Simulation summary

PBEsol gives AgCu2Al3 [P2/m] (+2.25% shear strain between [100] and [010]) (remark: doubtful) a shear component of the stress tensor of 0.716 GPa.